Relaxed structures from a DFT study of an ordered monolayer of the phosphonic acid C12H27O3P (R-PO(OH)2 → RPO3H* + ½ H2, R = dodecyl) on bare Ru(10-10)

They can include metastable forms, forms that only their symmetry keeps from distorting, and reference structures, such as a clean host or a free molecule. Many lattices were held, and may come from another functional. Learned potentials proposed many of the starting structures, and made any amorphous part.

A slab (12 C, 26 H, 3 O, 1 P and 16 Ru atoms), relaxed in rev-vdW-DF2 with the first 8 atoms held:
58
Lattice="-2.697 4.2518 0 -2.697 -4.2518 0 0 0 48" pbc="T T F"
Ru -2.697 -3.189 1
Ru -2.697 1.063 1
Ru -4.045 -1.063 1.779
Ru -1.349 -1.063 1.779
Ru -4.045 1.063 3.336
Ru -1.349 1.063 3.336
Ru -2.697 -1.063 4.114
Ru -2.697 3.189 4.114
Ru -2.698 -3.189 5.719
Ru -2.696 1.064 5.721
Ru -4.045 -1.061 6.507
Ru -1.348 -1.063 6.499
Ru -4.055 1.07 8.014
Ru -1.34 1.06 8.014
Ru -2.695 -1.047 8.788
Ru -2.698 3.178 8.78
O -2.754 -0.902 10.85
O -2.611 2.975 10.873
H -3.8 1.529 11.367
P -4.077 -0.691 11.599
O -4.282 0.856 11.92
H -3.726 -2.508 13.043
C -3.995 -1.452 13.227
H -3.423 2.473 13.449
H -3.145 -0.991 13.761
C -2.595 2.898 14.04
H -2.848 3.958 14.225
H -2.071 1.142 15.188
H -1.843 -2.808 15.376
C -2.5 2.147 15.37
H -1.79 2.662 16.047
C -3.855 1.984 16.059
H -1.618 -1.273 16.223
H -3.264 0.265 17.232
H -0.377 0.406 17.322
C -3.775 1.236 17.39
C -2.445 -3.268 18.026
H -3.135 1.801 18.095
H -2.967 -2.302 18.173
H -4.532 -0.717 19.219
H -1.658 -0.612 19.29
C -5.063 0.245 19.363
C -1.037 -0.021 19.992
H -4.441 0.828 20.069
H -1.571 0.941 20.127
H -3.121 2.543 21.201
H -2.941 -1.612 21.291
C -0.955 -0.745 21.336
C -2.319 -1.004 21.977
H -0.329 -0.154 22.032
H -2.857 -0.042 22.093
H -1.697 -2.661 23.217
C -2.231 -1.699 23.336
H -1.542 1.694 23.316
C -3.6 -1.942 23.972
H -1.607 -1.09 24.016
H -4.129 -0.991 24.146
H -3.513 -2.459 24.94

A slab (12 C, 26 H, 3 O, 1 P and 16 Ru atoms), relaxed in rev-vdW-DF2 with the first 8 atoms held:
58
Lattice="-2.697 4.2518 0 -2.697 -4.2518 0 0 0 48" pbc="T T F"
Ru -2.697 -3.189 1
Ru -2.697 1.063 1
Ru -4.045 -1.063 1.779
Ru -1.349 -1.063 1.779
Ru -4.045 1.063 3.336
Ru -1.349 1.063 3.336
Ru -2.697 -1.063 4.114
Ru -2.697 3.189 4.114
Ru -2.695 -3.188 5.722
Ru -2.698 1.061 5.72
Ru -4.049 -1.067 6.508
Ru -1.344 -1.065 6.5
Ru -1.358 1.048 8.015
Ru -4.037 1.059 8.015
Ru -2.695 -1.068 8.785
Ru -2.696 3.202 8.787
O -2.746 -1.361 10.81
O -2.59 3.323 10.923
H -0.989 0.436 11.354
P -4.056 -1.594 11.578
O -1.61 1.101 11.771
H -3.873 1.117 12.89
C -3.832 -1.026 13.278
H -2.752 -1.185 13.447
H -2.608 -3.753 13.736
C -4.206 0.407 13.666
H -1.66 2.504 13.927
H -0.989 -1.348 14.886
H -2.454 0.679 14.891
C -3.554 0.741 15.013
C -3.915 2.098 15.611
H -3.811 -0.05 15.746
H -2.31 -2.1 15.788
H -2.079 2.312 16.733
H -0.592 0.275 16.842
C -3.171 2.366 16.919
C -0.808 -0.541 17.56
H -3.39 1.553 17.638
H -1.897 -0.485 17.759
H -4.345 -0.352 18.654
H -2.842 -2.383 18.808
C -2.736 3.958 18.857
C -3.057 -3.206 19.518
H -2.949 3.139 19.571
H -1.448 1.104 19.723
H -3.892 1.219 20.61
C -2.283 -2.976 20.816
H -2.366 -0.813 20.8
H -2.497 -3.804 21.519
C -2.604 -1.645 21.492
H -3.695 -1.579 21.673
H -3.469 2.749 22.633
C -1.862 -1.435 22.812
H -1.939 0.745 22.817
H -2.107 -2.266 23.5
C -2.195 -0.101 23.476
H -3.272 -0.029 23.699
H -1.647 0.032 24.422

A slab (12 C, 26 H, 3 O, 1 P and 16 Ru atoms), relaxed in rev-vdW-DF2 with the first 8 atoms held:
58
Lattice="-2.697 4.2518 0 -2.697 -4.2518 0 0 0 48" pbc="T T F"
Ru -2.697 -3.189 1
Ru -2.697 1.063 1
Ru -4.045 -1.063 1.779
Ru -1.349 -1.063 1.779
Ru -4.045 1.063 3.336
Ru -1.349 1.063 3.336
Ru -2.697 -1.063 4.114
Ru -2.697 3.189 4.114
Ru -2.696 -3.188 5.719
Ru -2.698 1.062 5.72
Ru -4.046 -1.068 6.507
Ru -1.35 -1.067 6.499
Ru -1.34 1.047 8.014
Ru -4.055 1.058 8.015
Ru -2.696 -1.05 8.785
Ru -2.698 3.183 8.784
O -2.642 2.897 10.81
O -2.797 -0.922 10.918
H -1.692 0.445 11.347
P -4.027 -1.586 11.577
O -1.078 1.11 11.773
H -4.204 1.129 12.887
C -4.245 -1.014 13.276
H -2.628 3.081 13.446
C -3.869 0.419 13.662
H -2.77 0.51 13.726
H -3.721 -1.735 13.925
H -2.918 -3.561 14.895
H -1.691 -1.335 14.885
C -4.515 0.754 15.011
C -1.457 -2.141 15.608
H -4.253 -0.035 15.744
H -3.061 2.168 15.781
H -3.289 -1.932 16.738
H -2.083 0.287 16.841
C -2.197 -1.873 16.919
H -1.971 -2.685 17.638
C -1.865 -0.527 17.56
H -0.776 -0.468 17.758
H -3.721 -0.338 18.658
H -2.528 1.883 18.805
C -2.632 -0.278 18.859
C -2.311 1.062 19.516
H -2.416 -1.096 19.574
H -1.223 1.121 19.719
H -4.168 1.238 20.614
C -3.08 1.295 20.816
H -2.986 3.458 20.793
H -2.865 0.469 21.521
C -2.758 2.628 21.49
H -4.366 -1.564 21.68
H -1.902 -1.46 22.612
H -0.695 0.77 22.813
C -3.511 2.843 22.803
C -0.47 -0.082 23.476
H -3.285 2.008 23.491
H -4.79 -0.032 23.721
H -1.034 0.062 24.411

A slab (24 C, 52 H, 6 O, 2 P and 40 Ru atoms), relaxed in rev-vdW-DF2 with the first 20 atoms held:
124
Lattice="-10.788 4.2518 0 -2.697 -4.2518 0 0 0 48" pbc="T T F"
Ru -2.697 -3.189 1
Ru -10.788 1.063 1
Ru -8.091 1.063 1
Ru -5.394 1.063 1
Ru -2.697 1.063 1
Ru -9.439 -1.063 1.779
Ru -6.742 -1.063 1.779
Ru -4.045 -1.063 1.779
Ru -1.348 -1.063 1.779
Ru -9.439 3.189 1.779
Ru -4.045 -3.189 3.336
Ru -12.136 1.063 3.336
Ru -9.439 1.063 3.336
Ru -6.742 1.063 3.336
Ru -4.045 1.063 3.336
Ru -8.091 -1.063 4.114
Ru -5.394 -1.063 4.114
Ru -2.697 -1.063 4.114
Ru -10.788 3.189 4.114
Ru -8.091 3.189 4.114
Ru -5.392 -3.188 5.72
Ru -2.698 -3.189 5.726
Ru -10.79 1.061 5.719
Ru -8.094 1.071 5.72
Ru -5.39 1.054 5.721
Ru -9.432 -1.06 6.495
Ru -6.748 -1.063 6.496
Ru -4.043 -1.064 6.51
Ru -1.349 -1.063 6.501
Ru -9.442 3.191 6.507
Ru -4.059 -3.201 8.018
Ru -12.125 1.074 8.015
Ru -9.437 1.076 8.028
Ru -6.743 1.068 8.028
Ru -4.046 1.055 8.03
Ru -8.09 -1.062 8.717
Ru -5.412 -1.054 8.783
Ru -2.699 -1.08 8.793
Ru -10.787 3.197 8.792
Ru -8.072 3.18 8.784
O -5.363 -1.066 10.845
O -10.805 -0.906 10.833
O -2.805 -1.483 10.879
O -10.689 3.542 10.881
H -1.155 0.39 11.417
H -1.645 -2.538 11.505
P -4.169 -1.65 11.611
P -12.045 -0.485 11.634
O -4.399 -3.187 11.924
O -11.96 1.033 12.085
H -9.354 0.844 12.412
H -7.732 1.471 12.728
H -3.968 0.246 12.954
C -8.763 1.447 13.124
C -4.117 -0.818 13.208
C -9.317 2.875 13.197
H -5.127 -0.911 13.647
H -10.352 2.876 13.585
H -2.075 -1.408 13.674
H -8.855 -1.287 13.945
H -11.409 -0.765 13.892
H -3.606 -3.395 14.135
H -7.222 -0.639 14.115
C -3.044 -1.307 14.195
C -8.78 0.808 14.513
C -8.232 -0.617 14.569
C -3.397 -2.622 14.891
H -9.816 0.817 14.907
H -2.9 -0.52 14.956
H -8.194 1.445 15.209
H -12.154 1.004 15.266
H -4.339 -2.486 15.46
H -5.556 0.982 15.576
H -6.611 -2.613 15.653
H -11.02 3.31 15.722
C -2.309 -3.125 15.836
C -8.163 -1.145 16.003
C -4.911 1.689 16.136
H -9.175 -1.109 16.453
C -10.768 4.053 16.502
H -2.099 -2.366 16.612
H -7.542 -0.456 16.611
H -8.745 3.359 16.814
H -0.906 -0.06 17.095
H -4.881 -0.896 17.218
H -10.269 1.412 17.245
H -3.241 -0.235 17.277
C -9.675 3.485 17.404
C -4.796 1.235 17.592
C -4.236 -0.176 17.762
C -10.052 2.148 18.041
H -6.855 -2.3 18.147
H -5.794 1.29 18.069
H -12.131 -0.035 18.196
H -8.032 1.47 18.406
H -10.996 2.271 18.608
H -4.211 -2.739 18.827
H -9.566 -0.485 18.802
H -2.566 -2.097 18.902
C -8.978 1.588 18.973
C -4.11 -0.614 19.222
C -3.562 -2.032 19.382
C -9.358 0.25 19.602
H -5.099 -0.546 19.714
H -3.455 0.098 19.762
H -8.765 2.323 19.771
H -7.345 -0.439 19.988
H -10.309 0.37 20.16
H -6.195 1.869 20.347
H -0.846 -0.38 20.424
C -8.296 -0.319 20.543
H -12.678 0.262 20.551
C -3.449 -2.49 20.837
C -2.908 -3.913 20.97
C -8.689 -1.662 21.157
H -4.442 -2.422 21.318
H -2.796 -1.789 21.39
H -8.088 0.408 21.351
H -6.673 -2.378 21.56
H -6.947 2.708 21.705
H -0.165 0.015 22.022
C -7.626 -2.233 22.093
H -5.232 1.043 22.506
H -7.433 -1.553 22.94

A slab (24 C, 52 H, 6 O, 2 P and 40 Ru atoms), relaxed in rev-vdW-DF2 with the first 20 atoms held:
124
Lattice="2.697 8.5036 0 -5.394 4.2518 0 0 0 48" pbc="T T F"
Ru 0 1.063 1
Ru -2.697 5.315 1
Ru 0 5.315 1
Ru -2.697 9.566 1
Ru 0 9.566 1
Ru -4.045 3.189 1.779
Ru -1.348 3.189 1.779
Ru -4.045 7.441 1.779
Ru -1.349 7.441 1.779
Ru 1.348 7.441 1.779
Ru -1.349 1.063 3.336
Ru -4.045 5.315 3.336
Ru -1.349 5.315 3.336
Ru 1.349 5.315 3.336
Ru -1.349 9.566 3.336
Ru -2.697 3.189 4.114
Ru 0 3.189 4.114
Ru -2.697 7.441 4.114
Ru 0 7.441 4.114
Ru -2.697 11.692 4.114
Ru 0.002 1.068 5.722
Ru -2.696 5.311 5.719
Ru 0 5.3 5.722
Ru -2.697 9.566 5.715
Ru -0.003 9.577 5.724
Ru -4.044 3.193 6.509
Ru -1.35 3.188 6.513
Ru -4.044 7.439 6.508
Ru -1.343 7.436 6.491
Ru 1.342 7.446 6.491
Ru -1.349 1.082 8.038
Ru -4.047 5.327 8.029
Ru -1.346 5.304 8.032
Ru 1.339 5.302 8.016
Ru -1.339 9.575 8.017
Ru 0.003 7.444 8.706
Ru -2.728 11.678 8.744
Ru -2.717 3.202 8.824
Ru 0.015 3.175 8.825
Ru -2.661 7.432 8.779
O -2.62 7.89 10.789
O -2.702 11.246 10.806
O 0.29 2.956 10.947
O -2.951 3.519 10.869
H 1.664 5.96 11.348
H 0.409 1.355 11.481
P -4.281 3.439 11.629
P -3.938 8.018 11.58
O 1.01 5.274 11.73
O -4.813 4.842 12.122
H -0.655 9.144 12.361
H -2.491 5.67 12.55
H -2.057 1.767 12.788
C -0.343 9.889 13.117
H -1.491 6.971 13.17
C -1.348 11.049 13.173
C -2.436 6.429 13.348
C -3.618 7.405 13.252
H -2.345 10.698 13.493
H 0.849 2.676 13.612
H -3.721 3.29 13.922
H 0.701 7.378 13.871
H -3.446 8.288 13.893
H -1.419 3.93 14.067
H 1.842 8.628 14.386
C -0.229 9.238 14.499
C 0.862 8.174 14.626
H -0.322 5.17 14.676
C -2.409 5.745 14.713
H -1.205 8.795 14.778
C -1.306 4.699 14.859
H -3.393 5.27 14.898
H -0.039 10.029 15.252
H -2.297 6.508 15.51
H -3.514 9.963 15.48
H -0.359 2.18 15.668
C 0.898 7.561 16.029
H -2.409 11.226 16.035
H 0.757 3.425 16.241
C -1.318 4.037 16.237
C 1.995 6.517 16.233
H -0.085 7.103 16.254
C -0.237 2.976 16.43
H -2.314 3.583 16.418
H 1.027 8.37 16.775
H -1.204 4.818 17.015
H -2.413 8.302 17.074
H -4.666 4.748 17.27
H -1.311 9.565 17.63
C -3.397 10.149 17.631
C -0.25 2.347 17.822
H 1.01 5.436 17.829
H -3.563 6.01 17.826
C -2.299 9.104 17.831
H -1.242 1.89 18.012
C -4.551 5.551 18.025
H 2.112 6.7 18.386
H -0.139 3.145 18.583
H -1.298 6.637 18.682
H -3.555 3.091 18.871
H -0.203 7.916 19.213
C -2.293 8.482 19.227
H -2.46 4.362 19.421
C -4.547 4.934 19.423
C -1.185 7.449 19.428
H -3.275 8.01 19.424
H -0.139 0.217 19.624
C -3.444 3.896 19.625
H -2.186 9.283 19.984
H -4.436 5.738 20.178
H -0.126 4.999 20.302
H 0.283 9.934 20.471
C -1.162 6.846 20.833
H 0.949 6.294 20.869
C -3.432 3.28 21.024
C -0.038 5.828 21.025
H -2.138 6.369 21.039
H -1.329 2.701 21.072
C -2.323 2.245 21.209
H -1.72 11.319 21.223
H -1.057 7.66 21.574
H -3.32 4.084 21.775
H -0.048 5.392 22.037
H 0.348 10.296 22.213

A slab (24 C, 52 H, 6 O, 2 P and 40 Ru atoms), relaxed in rev-vdW-DF2 with the first 20 atoms held:
124
Lattice="-10.788 4.2518 0 -2.697 -4.2518 0 0 0 48" pbc="T T F"
Ru -2.697 -3.189 1
Ru -10.788 1.063 1
Ru -8.091 1.063 1
Ru -5.394 1.063 1
Ru -2.697 1.063 1
Ru -9.439 -1.063 1.779
Ru -6.742 -1.063 1.779
Ru -4.045 -1.063 1.779
Ru -1.348 -1.063 1.779
Ru -9.439 3.189 1.779
Ru -4.045 -3.189 3.336
Ru -12.136 1.063 3.336
Ru -9.439 1.063 3.336
Ru -6.742 1.063 3.336
Ru -4.045 1.063 3.336
Ru -8.091 -1.063 4.114
Ru -5.394 -1.063 4.114
Ru -2.697 -1.063 4.114
Ru -10.788 3.189 4.114
Ru -8.091 3.189 4.114
Ru -2.698 -3.19 5.724
Ru -10.791 1.068 5.722
Ru -8.094 1.075 5.719
Ru -5.39 1.056 5.72
Ru -2.695 1.059 5.723
Ru -9.434 -1.061 6.49
Ru -6.747 -1.063 6.491
Ru -4.043 -1.067 6.51
Ru -1.35 -1.066 6.505
Ru -9.442 3.191 6.51
Ru -4.04 -3.2 8.028
Ru -12.143 1.058 8.032
Ru -9.431 1.061 8.02
Ru -6.744 1.066 8.025
Ru -4.051 1.063 8.021
Ru -8.09 -1.058 8.712
Ru -5.424 -1.071 8.769
Ru -2.702 -1.063 8.781
Ru -10.759 -1.033 8.79
Ru -10.785 3.187 8.799
O -10.654 2.868 10.833
O -5.451 -1.006 10.874
O -2.855 -0.755 10.9
O -8.064 3.026 10.854
H -1.896 0.668 11.291
P -4.126 -1.335 11.559
P -9.381 3.203 11.63
O -3.924 -2.926 11.661
H -2.275 -3.394 11.874
O -12.196 0.452 12.158
H -9.331 0.207 12.373
H -7.708 0.841 12.682
C -8.741 0.82 13.077
H -4.043 0.346 13.195
C -9.301 2.243 13.15
C -4.139 -0.753 13.263
H -10.336 2.227 13.539
H -2.105 -1.486 13.572
H -5.141 -0.957 13.679
H -8.705 2.852 13.856
H -3.71 -3.424 13.997
H -6.122 2.345 13.989
C -3.04 -1.366 14.153
H -7.191 -1.248 14.181
C -8.765 0.209 14.482
C -8.215 -1.211 14.603
C -3.436 -2.703 14.784
H -9.807 0.224 14.86
H -2.805 -0.65 14.958
H -12.212 0.813 15.031
H -8.193 0.87 15.167
H -4.344 -2.549 15.401
H -11.077 3.15 15.496
C -2.33 -3.299 15.653
H -5.528 0.436 15.704
H -3.902 1.129 15.798
C -8.184 -1.681 16.061
C -4.91 1.171 16.257
C -10.809 3.872 16.289
H -2.054 -2.582 16.448
H -9.211 -1.647 16.476
H -8.792 3.142 16.562
H -7.595 -0.957 16.66
H -0.937 -0.242 16.898
H -10.321 1.205 17.016
C -9.711 3.276 17.168
H -4.903 -1.381 17.355
H -3.261 -0.728 17.403
C -4.81 0.746 17.723
C -10.092 1.943 17.808
C -4.251 -0.666 17.897
H -12.143 -0.253 17.961
H -8.082 1.221 18.141
H -5.812 0.804 18.191
H -4.175 1.469 18.274
H -11.029 2.073 18.386
H -9.655 -0.679 18.653
C -9.009 1.383 18.728
H -4.235 -3.236 18.905
H -2.585 -2.607 18.971
C -4.112 -1.121 19.35
C -9.403 0.078 19.417
C -3.573 -2.548 19.47
H -8.755 2.137 19.495
H -7.396 -0.65 19.754
H -5.095 -1.053 19.856
H -3.443 -0.426 19.893
H -10.33 0.245 20.002
C -8.32 -0.479 20.341
H -6.298 1.725 20.261
H -0.83 -0.926 20.432
H -12.665 -0.275 20.553
C -3.441 -3.048 20.909
C -8.721 -1.783 21.029
C -0.191 -0.219 20.99
H -8.06 0.275 21.107
H -6.713 -2.567 21.331
H -4.429 -3.003 21.403
H -2.786 -2.36 21.475
H -6.94 2.641 21.627
C -4.924 1.898 21.92
H -10.915 3.677 22.03
H -5.235 0.958 22.402
H -7.341 -1.642 22.715
